Computed values

the gas-phase reaction GaH2Et → GaHEt + H by a collision-limit estimate on ωB97M(2)//PBE0-D3(BJ) (remark: not checked against measurements) -> upper limit of log10 k∞ (k∞ in s⁻¹) at 200 °C -20.6, upper limit of log10 k∞ (k∞ in s⁻¹) at 300 °C -14.1, upper limit of log10 k∞ (k∞ in s⁻¹) at 400 °C -9.5
gas-phase reaction MoH6 → MoH5 + H by a collision-limit estimate on ωB97M(2)//PBE0-D3(BJ) (remark: not checked against measurements) -> upper limit of log10 k∞ (k∞ in s⁻¹) at 200 °C -11.6, upper limit of log10 k∞ (k∞ in s⁻¹) at 300 °C -6.5, upper limit of log10 k∞ (k∞ in s⁻¹) at 400 °C -2.9
gas-phase reaction [GaMe2(NEt2)]2 → 2 GaMe2(NEt2) by a collision-limit estimate on ωB97M(2)//PBE0-D3(BJ) (remark: not checked against measurements) -> upper limit of log10 k∞ (k∞ in s⁻¹) at 200 °C 0.7, upper limit of log10 k∞ (k∞ in s⁻¹) at 300 °C 4.1, upper limit of log10 k∞ (k∞ in s⁻¹) at 400 °C 6.5
gas-phase reaction AlCl2(NH2) → AlCl(NH2) + Cl by a collision-limit estimate on r²SCAN-D4//PBE0-D3(BJ) (remark: not checked against measurements) -> upper limit of log10 k∞ (k∞ in s⁻¹) at 200 °C -36.6, upper limit of log10 k∞ (k∞ in s⁻¹) at 300 °C -27.3, upper limit of log10 k∞ (k∞ in s⁻¹) at 400 °C -20.7